Calculated properties

Crystal	Symmetry	Method	Atomic volume [A^3/atom]
Au3GaAl8	R3m	DFT-r2SCAN	18
K6NaLiSi8	P213	DFT-HSE06	30
ScAl3Te6	P-31c	r²SCAN+rVV10	39
Co5As	P4/mmm	DFT-r2SCAN	13
Li4InGa3O8	P4332	r²SCAN+rVV10	9
Zr36IrAl17C18	Amm2	DFT-r2SCAN	17
Hf3Sn2S8	Pbam	r²SCAN+rVV10	25
Hf4TaGe3	I4/mcm	DFT-r2SCAN	18
Zn4S3Cl2	Pmn21	r²SCAN+rVV10	21
CsTh2I5	P-1	r²SCAN+rVV10	41
LaN2	C2/c	DFT-r2SCAN	15
Cu7Se4	P-3m1	DFT-r2SCAN	18